Simulation summary

Compound	Space group	System	Theory	Ionization potential [eV]
rhombohedral ordered In0.5Ga0.5N (11-20) surface	R3m	film 10.1 angstroms in thickness	HSE06@PBE	6.03